amorphous In-Ga-Zn oxide (In:Ga:Zn = 5:1:6), O atom (bonded to 4 In; 2.85 Å from the defect) at an O vacancy (charge +2; the missing O was bonded to 3 In; nearest metals In at 2.3 Å, In at 2.5 Å, In at 3.0 Å, In at 3.2 Å and In at 3.3 Å) / DFT-r2SCAN (remark: such values missed their lab check; a learned potential made the glass; includes a lasting rearrangement of the glass) / ¹⁷O quadrupole coupling constant (C_Q) 5.13 MHz / electric field gradient asymmetry parameter 0.35
dissociative ionization of gaseous Mo(C₆H₆) by electron impact yielding Mo⁺ + C₆H₆ + 2 e⁻ / PBE0-D3(BJ)//ωB97X-D3(BJ) (remark: not checked against measurements) / 0 K thermochemical threshold energy 8.13 eV
[Cu(C₃H₄N₂)(H₂O)₄]²⁺ complex in water, square pyramidal, doublet, ligand bound by 1 ring N, protonated at ring N; ligand, in any protonation state: imidazole / ωB97M-V/SMD//B3LYP-D4 with no outer waters / HOMO energy -9.497 eV / LUMO energy (may be a diffuse state) -1.083 eV / implicit-solvent free energy of solvation -839.6 kJ/mol / dipole moment about the center of mass 8.21 D
nitrogen incorporated in place of oxygen in an amorphous In-Zn-O network (In-to-Zn ratio of 1 to 1), O site with d(O–Zn) = 1.93 Å and d(O–In) = 2.11, 2.13, 2.62 Å in the defect-free cell / HSE06 (relaxed in HSE06) (remark: a learned potential made the glass; not checked against measurements, and a related check on crystals missed; the RPA puts such levels lower in energy; one site in one model) / (+1/-1) thermodynamic transition level below the conduction band edge 0.65 eV
WSi2 (space group I4/mmm), free-standing 1.65 nm diameter [100] nanowire, 51 atoms per repeat, as W17Si34, 300 K, current along the wire / DFT-r2SCAN (remark: not checked against measurements; magnetic here, unlike the bulk, perhaps spuriously; functionals differ widely on its moments; the k-mesh may miscount a channel) / ballistic conductance 8.48 G₀ / ballistic electrical conductance divided by cross-section area 0.308 ×10¹⁵ S/m² / conductance per unit cross section relative to bulk in the ballistic limit 2.39 / σ/σ_bulk (same constant τ) 0.837 / percentage of ballistic conductance carried by majority-spin electrons 44 %
bare Ru(0001), reaction Ti(NMe2)4 → Ti(NMe2)3* + NMe2* (Ti(NMe2)4 = tetrakis(dimethylamido)titanium) at a full inhibitor layer of (dimethylamino)trimethylsilane (bound by SiMe3(NMe2) → SiC5H14N* + ½ H2; 1.9 per nm²), 1.57 nm² cell / optB88-vdW//r2SCAN+rVV10 (remark: not checked against measurements; the inhibitors move aside, over an unknown barrier) / ΔE, separated reactants → adsorbed products -0.06 eV
bare amorphous InGaZnO4, C atom (bonded to 3 H and C; C-C 1.54 Å) of intact adsorbed GaEt3, coverage 0.86 per nm² / HSE06 ΔSCF on r2SCAN+rVV10 geometries (remark: not checked against measurements; one small patch, and a learned potential made the glass; partly dissociated, with a bond stretched by over 18%; at best metastable, as a reacted form is lower) / C 1s XPS chemical shift vs. C bonded to 3 H and one C in gaseous TEGa 0.68 eV
amorphous Al₂O₃/amorphous InGaZn₄O₇ heterostructure, Al atom (bonded to 5 O at 1.79 to 2.07 Å; 2.0 Å from the defect's centre; 1.8 Å into the amorphous Al2O3 from the interface) at an O vacancy with added 2 H (charge +4; 0.1 Å into the amorphous InGaZn4O7 from the interface) in a stack / PBEsol ΔSCF on HSE06 geometries (remark: atoms' shifts narrowly missed their lab check; one small model of the interface; includes a wider rearrangement of the stack; the passivant doesn't stay bonded at the defect; the frozen core made Al's shifts 12% off in test molecules) / EB − ⟨EB⟩ for Al 2p (average taken inside the amorphous Al₂O₃ without the defect) 1.76 eV / ΔE_init(Al 2p) relative to the mean binding energy inside defect-free a-Al₂O₃ 1.95 eV / core-hole relaxation contribution to the Al 2p chemical shift vs. the defect-free a-Al₂O₃ interior average -0.19 eV